## NbWS<sub>4</sub> [P-6m2, No. 187]
PBE results
density of states within about 0.4 eV of the Fermi level: 0.361 states/eV per atom

## Si<sub>5</sub>C [I-4m2, No. 119], neutral carbon vacancy defect (Vac<sub>C</sub>), supercell of 30 atoms
RPBE results
density of states within about 0.4 eV of the Fermi level: 0.136 states/eV per atom

## La<sub>2</sub>NbCrGe<sub>6</sub> [P-3m1, No. 164]
LDA results
density of states within about 0.4 eV of the Fermi level: 0.462 states/eV per atom

## Ti<sub>2</sub>TaAl<sub>5</sub> [P4/mmm, No. 123]
PBEsol results
density of states within about 0.4 eV of the Fermi level: 0.519 states/eV per atom

## ruthenia (RuO<sub>2</sub>) [Pa-3, No. 205], neutral nitrogen interstitial (N<sub>i</sub>), supercell of 24 atoms
PBEsol results
density of states within about 0.4 eV of the Fermi level: 0.487 states/eV per atom

## TiIrO4 [P-421m]
PBE results
density of states within about 0.4 eV of the Fermi level: 0.369 states/eV per atom

## MoVS<sub>4</sub> [P-6m2, No. 187], substitutional aluminum on the vanadium site (Al<sub>V</sub>), on 1 of 4 sublattice sites
rev-vdW-DF2 results
density of states within about 0.4 eV of the Fermi level: 0.369 states/eV per atom
spin polarisation near the Fermi level: 16.20 %
net spin moment of the cell: 2.5 μB
largest spin moment on one atom: 0.757 μB

## delta-NbNi<sub>3</sub>, neutral nickel vacancy defect (Vac<sub>Ni</sub>) (site 1 of 2), supercell of 32 atoms
PBEsol results
density of states within about 0.4 eV of the Fermi level: 0.659 states/eV per atom

## Fe9CoPt2 [P2/m], neutral Pt-on-Fe antisite (site 3 of 6), 24-atom cell
r2SCAN results
density of states within about 0.4 eV of the Fermi level: 0.641 states/eV per atom
spin polarisation near the Fermi level: -58.98 %
net spin moment of the cell: 56.5 μB
largest spin moment on one atom: 3.125 μB

## TiTaNbC<sub>3</sub> [Cm, No. 8], neutral niobium vacancy defect (Vac<sub>Nb</sub>), biaxially strained by +0.75% in the (10-10) plane, cell of 24 atoms
LDA results
density of states within about 0.4 eV of the Fermi level: 0.254 states/eV per atom

## ScTaB<sub>4</sub> [Pmmm, No. 47], substitutional niobium on the scandium site (Nb<sub>Sc</sub>), on 1 of 4 sublattice sites
r2SCAN results
density of states within about 0.4 eV of the Fermi level: 0.169 states/eV per atom

## Sn2GeC [P-4m2]
r2SCAN results
density of states within about 0.4 eV of the Fermi level: 0.148 states/eV per atom

## B2 MgAu [Pm-3m, No. 221], neutral antisite magnesium on the gold sublattice (Mg<sub>Au</sub>), supercell of 32 atoms
LDA results
density of states within about 0.4 eV of the Fermi level: 0.289 states/eV per atom

## GeSi<sub>7</sub> [R3, No. 146]
PBEsol results
density of states within about 0.4 eV of the Fermi level: 0.121 states/eV per atom

## β-tin Si [I41/amd], neutral Si vacancy, 32-atom cell
PBEsol results
density of states within about 0.4 eV of the Fermi level: 0.368 states/eV per atom

## CoNi2B3 [C2/m]
PBE results
density of states within about 0.4 eV of the Fermi level: 0.386 states/eV per atom

## NbWSe<sub>4</sub> [P-3m1, No. 164], substitutional molybdenum on the tungsten site (Mo<sub>W</sub>), on 1 of 6 sublattice sites
GFN1-xTB (tight binding) results
density of states within about 0.4 eV of the Fermi level: 0.542 states/eV per atom

## 211 MAX phase Nb<sub>2</sub>AlC, neutral antisite niobium on the aluminum sublattice (Nb<sub>Al</sub>), supercell of 32 atoms
PBE results
density of states within about 0.4 eV of the Fermi level: 0.432 states/eV per atom

## TaNbW6Si6Ge2 [Fmm2]
rSCAN results
density of states within about 0.4 eV of the Fermi level: 0.554 states/eV per atom

## Ti<sub>4</sub>C<sub>3</sub>N [Pm-3m, No. 221], substitutional fluorine on the nitrogen site (F<sub>N</sub>), on 1 of 4 sublattice sites
PBEsol results
density of states within about 0.4 eV of the Fermi level: 0.275 states/eV per atom

## Nb4AsP3 [C2]
r2SCAN results
density of states within about 0.4 eV of the Fermi level: 0.230 states/eV per atom

## HfSnTe4 [Imma]
optB86b-vdW results
density of states within about 0.4 eV of the Fermi level: 0.536 states/eV per atom

## NiAs-type titanium monosulphide, neutral sulfur vacancy defect (Vac<sub>S</sub>), supercell of 36 atoms
PBEsol results
density of states within about 0.4 eV of the Fermi level: 0.665 states/eV per atom

## ZrTi<sub>3</sub>Si<sub>8</sub> [Cm, No. 8], substitutional hafnium on the titanium site (Hf<sub>Ti</sub>) (site 2 of 2), on 1 of 6 sublattice sites
PW91 results
density of states within about 0.4 eV of the Fermi level: 0.274 states/eV per atom